Computed values

DFT-PBEsol gives rhombohedral GaAlO$_3$ (R3c) (under uniaxial strain of +2.4% in the [0001] direction) a directionally averaged hole effective mass (harmonic mean) of 1.429 m_0, an energy relative to the unstrained structure of 5.333 meV atom⁻¹ and a uniaxial stress (tension positive) of 8.140 GPa.
DFT-PBE predicts that monoclinic MgHfSi$_2$O$_7$ (C2) has a directionally averaged hole effective mass (harmonic mean) of 2.593 m_0, a shear modulus (VRH average) of 66.98 GPa and a Hill-averaged Young's modulus of 173.6 GPa.
vdW-DF2 predicts that tetragonal LiBiO$_2$ (P4mm) (remark: doubtful) has a directionally averaged hole effective mass (harmonic mean) of 0.771 m_0.
GLLB-SC gives cubic PbZrO3 (Pm-3m) a directionally averaged hole effective mass (harmonic mean) of 0.611 m_0.
DFT (LDA) gives monoclinic Ta$_3$VO$_{10}$ (Pm) (P = 3 GPa) a directionally averaged hole effective mass (harmonic mean) of 2.208 m_0.
DFT-r2SCAN predicts that orthorhombic SrCaZr$_2$O$_6$ (Imm2) (remark: doubtful) has a directionally averaged hole effective mass (harmonic mean) of 2.192 m_0.
PBE+D3(BJ) predicts that edgarbaileyite (Hg$_6$Si$_2$O$_7$) (uniaxial strain ∥ [100]: +1.6%, transverse dimensions constant) has a directionally averaged hole effective mass (harmonic mean) of 0.771 m_0 and a uniaxial stress (tension positive) of 4.396 GPa.
DFT-PBE predicts that tetragonal Na$_2$Ca$_2$AsSb (P4mm) (remark: doubtful) has a directionally averaged hole effective mass (harmonic mean) of 1.680 m_0.
DFT-r2SCAN predicts that orthorhombic Pb$_2$HfTiO$_6$ (Pmm2) (remark: doubtful) has a directionally averaged hole effective mass (harmonic mean) of 0.577 m_0.
DFT-PBE gives wurtzite MgTe (P6$_3$mc) (+1.5% biaxial strain parallel to (10$\bar{1}$0)) a directionally averaged hole effective mass (harmonic mean) of 0.508 m_0, an energy relative to the unstrained structure of 2.462 meV atom⁻¹ and a half-trace of the in-plane stress tensor (compression negative) of 0.774 GPa.
DFT-PBEsol predicts that monoclinic HfZrTi$_2$S$_8$ (Pm) (remark: doubtful) has a directionally averaged hole effective mass (harmonic mean) of 0.445 m_0.
DFT-PBEsol gives Zn4SnSiO8 (F-43m) (+3.6% shear strain between [110] and [001]) (remark: doubtful) a directionally averaged hole effective mass (harmonic mean) of 2.359 m_0.
DFT (LDA) gives orthorhombic CdZnSn$_4$O$_{10}$ (Amm2) (remark: doubtful) a directionally averaged hole effective mass (harmonic mean) of 1.222 m_0.
WC predicts that trigonal Ba$_2$SrHf$_3$O$_9$ (P$\bar{3}$m1) has a directionally averaged hole effective mass (harmonic mean) of 1.206 m_0.
GLLB-SC gives Cu2Sc2S3Se (C2) (at 0.5 GPa) (remark: doubtful) a directionally averaged hole effective mass (harmonic mean) of 2.961 m_0.
DFT-PBEsol gives tetragonal NaLaZr$_2$O$_6$ (P4/mmm) (remark: doubtful) a directionally averaged hole effective mass (harmonic mean) of 1.676 m_0.